Calculated properties

## rutile TiO2 in P42/mnm, Ga on Ti's site, charge +1, spin 1, about Cs symmetry
HSE06 results
total spin-up minus spin-down population of the Ga atoms: -0.01 electrons
total spin-up minus spin-down population of the O atoms: 2.12 electrons
total spin-up minus spin-down population of the Ti atoms: -0.10 electrons

## reaction [Ru(C2H7NO)(H2O)4]³⁺ ⇌ [Ru(C2H6NO)(H2O)4]²⁺ + H⁺ in aqueous solution, ligand, in any protonation state: ethanolamine
PBE0-D3(BJ)/SMD//B3LYP-D4 with no outer waters and a literature proton hydration energy results
remark: the same calculation in ωB97M-V/SMD missed its lab check; the method's mean absolute error on like measurements is 4.1 log units
−log Ka at 25 °C: -5.2

## tetragonal (P42/nmc) ZrO2 with Y on 9.38% of the cation sites and V on 9.38% of the cation sites, stress-free, one quasi-random Zr26Y3V3O64 cell
HSE06 results
remark: not checked against measurements
average high-frequency dielectric constant ε∞: 4.72

## pristine (100) surface of TiN, tricarbonyl(trimethylenemethane)ruthenium adsorbed on a full inhibitor layer of HCOOH (bound by HCOOH → CHO2* + ½ H2; 5.6 per nm²), supercell area of 1.78 nm²
optB88-vdW//r2SCAN+rVV10 results
remark: not checked against measurements
E_ads of the molecule (negative = bound): -0.66 eV

## HfO2(-111) (monoclinic, clean surface), ordered monolayer of the carboxylic acid C9H18O2 (R-COOH → RCOO* + H*, R = octyl, H* on a surface anion), molecules packed at 2.29 per nm², 1 to a cell
BEEF-vdW on rev-vdW-DF2 geometries results
remark: not checked against measurements
reaction energy per molecule relative to the uncoated surface and gas-phase molecules (negative = favorable): -2.44 eV

## TiCl4 adsorbed on hydroxylated β-Ga2O3(010) with 5.8 terminal OH and 5.8 bridging OH per nm², not dissociated, surface concentration 0.73E14 cm-2
HSE06-D3//r2SCAN+rVV10 results
remark: not checked against measurements
E_slab+ads − E_slab − E_ads,free: -1.96 eV

## amorphous SiO2 with 4.1 OH per nm², O atom (in a molecule with no bond to the surface; bonded to C; one of 6 alike) of intact adsorbed W(CO)6, coverage 0.69 per nm²
PBEsol ΔSCF on r2SCAN+rVV10 geometries results
remark: its lab check passed, but had no case like this; one small patch, and a learned potential made the glass; the surface is metastable, as it has a lower form
BE(O 1s) relative to E_vac of the surface prior to adsorption (single-line experimental calibration): 539.10 eV
O 1s chemical shift referenced to the substrate's own O 1s line: 0.93 eV

## Si-terminated hexagonal MoSi2(10-11) with adsorbed SiH3SiH2SiH2
r2SCAN+rVV10//rev-vdW-DF2 results
remark: the same calculation in rev-vdW-DF2 missed its lab check; a bond is so stretched that an adsorbate may be little more than its pieces; some starts fell apart, so it may be short-lived
formation energy referenced to gas-phase SiH4 and H2: -1.24 eV

## CH3N(CH2)CHCHN(CH2)CH2 adsorbed on Ni-terminated δ-Ni2Si(100) (axes b < a < c)
optB88-vdW//rev-vdW-DF2 results
remark: the same calculation in rev-vdW-DF2 missed its lab check
energy of formation from CH4(g), NH3(g) and H2(g): 5.91 eV

## interstitial O at the (10 -6 -4 1)/(8 -6 -2 -9) asymmetric grain boundary (70°) of hcp Ru, MLFF-screened site, rank 26 out of 137 counting from the most stable, areal solute concentration 0.99 atoms/nm²
PBEsol + Landauer transport results
remark: the same calculation in r2SCAN missed its lab check on pure metals' clean boundaries
ΔRA relative to the clean boundary: 0.107 fΩ m²
RA: 0.870 fΩ m²
mean electron reflectivity seen from the (10 -6 -4 1) grain: 55.0 %
mean electron reflectivity seen from the (8 -6 -2 -9) grain: 60.5 %
Landauer G/A: 0.6639 ×10¹⁵ S/m²

## dissociation of adsorbed SiH2N(C(CH3)(NCH(CH3)2))(CH(CH3)2) into adsorbed iPr-amd and adsorbed SiH2 on Co/Si-terminated CoSi2(110), iPr-amd: N,N'-diisopropylacetamidinate
RPBE//rev-vdW-DF2 results
remark: not checked against measurements
reaction energy E_rxn, non-interacting separate adsorbates: -0.42 eV

## (OH + H)/Si(100)-(2×1) (1 OH and 1 H per dimer, all OH on the same side of the row), MoO2Cl2 adsorbed on a full inhibitor layer of (dimethylamino)trimethylsilane (bound by SiMe3(NMe2) + H* → SiC3H9* + C2H7N; 3.4 per nm²), in-plane cell area 1.18 nm², pressure of the gas 10 Pa
transition-state theory on optB88-vdW//r2SCAN+rVV10 results
remark: not checked against measurements; with estimated vibrations
log₁₀ of the equilibrium fractional surface coverage of the undissociated molecule at 400 °C, reactions excluded: -10.1

## wurtzite GaN in P63mc, F(i)-F(N), q = +1
r²SCAN results
Q_N (Bader, single atom at r = 3.2 Å from the defect centre): -1.60 e
mean Bader charge per atom for 5 N atoms lying 3.3 Å from the defect center: -1.60 e
Q_N (Bader, single atom at r = 3.4 Å from the defect centre): -1.60 e
Q_Ga (Bader, single atom at r = 3.7 Å from the defect centre): 1.64 e
Q_Ga (Bader, single atom at r = 3.8 Å from the defect centre): 1.63 e

## Os3Sn7 in Im-3m, at the r2SCAN equilibrium geometry
r2SCAN with spin–orbit coupling results
ballistic conductance per unit area across the (001) plane: 0.201 ×10¹⁵ S/m²
ballistic conductance per unit area across the (110) plane: 0.201 ×10¹⁵ S/m²
ballistic conductance per unit area across the (111) plane: 0.205 ×10¹⁵ S/m²

## 4H-SiC(000-1) with single-bilayer steps and hydrogen passivation everywhere but the reaction site, reaction SiHCl3(g) → SiCl3* + H* (dissociative adsorption) at two neighbouring atoms of a step's edge (bare Si and bare Si), surface supercell of 2.62 nm²
transition-state theory on rev-vdW-DF2//r2SCAN+rVV10 results
remark: r2SCAN+rVV10 missed its lab check on barriers; a barrierless path may exist; a spin crossing wasn't calculated; a structure isn't fully relaxed; its electronic state is in doubt
common logarithm of the barrier-crossing frequency per free site, in s⁻¹, from the gas at 1 Torr and 1100 °C: 4.1
common logarithm of the barrier-crossing frequency per free site, in s⁻¹, from the gas at 1 Torr and 1350 °C: 4.0
common logarithm of the barrier-crossing frequency per free site, in s⁻¹, from the gas at 1 Torr and 1600 °C: 3.9

## sodium- and gallium-codoped wurtzite ZnO, with 8.33% and 8.33% of cation sites occupied, respectively, unstressed, disorder represented by a single Zn40Na4Ga4O48 quasirandom cell
r2SCAN+rVV10 results
remark: not checked against measurements
longitudinal wave velocity along the c axis at constant electric displacement: 6.18 km s⁻¹

## tetragonal (P42/nmc) ZrO2 with Dy on 18.8% of the cation sites and compensating vacancies on 4.69% of the O sites, stress-free, one quasi-random Zr26Dy6O61 cell
r2SCAN+rVV10 results
remark: nearer to cubic than to tetragonal
average Born effective charge of Dy: 4.00 e
average Born effective charge of Zr: 5.36 e
average Born effective charge of O: -2.68 e

## zinc-blende InSb in F-43m, As on Sb's site
HSE06 results
remark: this method missed its lab check
stable dopant charge state q (the only one): 0.00 e

## gas-phase dissociation 4-NCC6H4NH2 → C6H6N (SMILES Nc1cc[c]cc1) + CN, parent molecule: 4-aminobenzonitrile
B2GP-PLYP-D3(BJ)//ωB97X-D3(BJ) results
remark: not checked against measurements
bond dissociation energy at 0 K: 6.14 eV

## amorphous InGaZnO4 cooled from the melt at 270 K/ps, O atom (bonded to 1 In, 1 Ga and 1 Zn at 1.79 to 2.16 Å), quenched, defect-free, sample ID 2
HSE06 on r2SCAN geometries results
remark: such values missed their lab check; a learned potential made the glass
C_Q(¹⁷O): -4.21 MHz

## the reaction Ir(cyclo[CH2CHCHCHCHCH])* → Ir* + cyclo[CH2CHCHCHCHCH]* on Ir(111)
harmonic transition-state theory on RPBE//rev-vdW-DF2 results
log10 k_fwd (s⁻¹) at 200 °C: -4.7
log10 k_fwd (s⁻¹) at 300 °C: -2.0
log10 k_fwd (s⁻¹) at 400 °C: -0.1
log10 of the backward rate constant in site⁻¹ s⁻¹ at 300 °C and unit coverages: 7.1

## the aqueous cleavage of the Si-Si bond of Si(SiH3)3-SiH3 (a cluster model of silicon) by OH⁻, 3 further explicit waters, etchant at 1 mol/L, an alternative to the lowest path found, associative path
ωB97M-V/C-PCM//B3LYP-D4 results
remark: this method missed its lab check
Gibbs free energy barrier at 25 °C (largest rise from the reactants or any preceding minimum): 74.7 kJ mol⁻¹

## the gas-phase reaction Cd(OtBu)2 → Cd(OH)(OtBu) + Me2C=CH2
PBE0-D3(BJ) results
remark: not checked against measurements
ΔH‡ (298 K), one step: 236.5 kJ mol⁻¹
single-step entropy of the transition state relative to the reactants at 298 K and 1 bar: 18 J/(mol K)

## In3AlAs4 in P-43m, C on In's site, an ordered alloy
HSE06 results
remark: this method missed its lab check
maximum stable charge state: 1 e
lowest stable charge state q: 0.00 e